First-principles data

[hybrid DFT (HSE06)] Si dangling bond (backed by three N) after H addition, near the interface of Si₃N₄ on the polar faces of Al₀.₂₅Ga₀.₇₅N, 5.1 Å into the amorphous Si3N4 from interface 2, the N face, (000-1), of Al0.25Ga0.75N against Si3N4 (remark: one site in one model; a lower structure may be missing; a form with H as a separate proton is probably lower; not checked against measurements): Eb,H (positive if bound) w.r.t. interstitial H 5.7 Å into amorphous Si₃N₄ at EF = EV(Al₀.₂₅Ga₀.₇₅N) = -2.43 eV